Fm-3m TaN(100) on I41/amd ScVO4(110)
functional: r2SCAN+rVV10
shortest distance across the interface: 2.02 Å
interface dipole Δ: -2.10 eV

film of cubic Na(110) on tetragonal CuAlS₂(110)
functional: r2SCAN+rVV10
shortest distance across the interface: 2.69 Å
interface dipole Δ: -1.63 eV

film of cubic Ag(111) on tetragonal ZnSnSb₂(110), lattice match 3
functional: r2SCAN+rVV10
shortest distance across the interface: 2.62 Å
interface dipole Δ: 0.102 eV

film of tetragonal PdHg(101) on rhombohedral ZnPtF₆(011̄2)
functional: r2SCAN+rVV10
shortest distance across the interface: 2.26 Å
interface dipole Δ: -1.89 eV

film of cubic HoTe(100) on cubic ZnSe(110)
functional: r2SCAN+rVV10
shortest distance across the interface: 2.74 Å
interface dipole Δ: -1.00 eV

film of cubic Cu(110) on orthorhombic Si₂CN₄(100)
functional: r2SCAN+rVV10
shortest distance across the interface: 2.12 Å
interface dipole Δ: -0.416 eV

film of cubic TiN(100) on orthorhombic TiP₂S₆(110)
functional: r2SCAN+rVV10
shortest distance across the interface: 2.50 Å
interface dipole Δ: -2.31 eV

I4/mmm HfH2(101) on Cm ScAl3N4(010) [wurtzite (11-20)]
functional: r2SCAN+rVV10
shortest distance across the interface: 2.06 Å
interface dipole Δ: 0.697 eV